Formula, Case, Method, Remark, Result
a free-standing (101) film of 5 cation layers cut from rutile (P42/mnm) TiO2, bare, LDA on r²SCAN+rVV10 geometries, not checked against measurements, surface energy (mean of both faces) 1.4 J/m2; abs. face-to-face vacuum-level offset 0.01 eV
hydroxylated monoclinic ZrO2 (-111) surface with a bridging OH density of 4.5 nm⁻², "reaction [C5H7O2]* + MoO2Cl2 → Cl* + [C5H7O2]MoO2Cl* at a full inhibitor layer of acetylacetone (enol) (bound by Hacac + OH* → C5H7O2* + H2O; 3.0 per nm²), less one molecule per cell,, 1.33 nm² supercell, gas pressure 10 Pa", transition-state theory on rev-vdW-DF2//r²SCAN+rVV10, not checked against measurements; the reference layer relaxed to a lower form; with estimated vibrations, "common logarithm of the forward reaction rate coefficient (per second, from the adsorbed state) at 400 °C 4.6"
neutral Ni atom interacting with a neutral Tl atom in vacuum, "lowest-energy state found, classical scattering from the repulsive branch, as a function of c.m. collision energy", scalar-relativistic r²SCAN, not checked against measurements, σ_m at 100 eV 4.67 Å²; σ_m at 300 eV 2.99 Å²; σ_m at 1000 eV 1.68 Å²; σ_m at 3000 eV 0.935 Å²
CH2C(CH2)CH2O* + O* → CH2C(CH2)CHO* + OH* on Ru(10-11), -, r²SCAN+rVV10//rev-vdW-DF2, the same calculation in rev-vdW-DF2 missed its lab check, activation energy relative to the separately adsorbed reactants 1.78 eV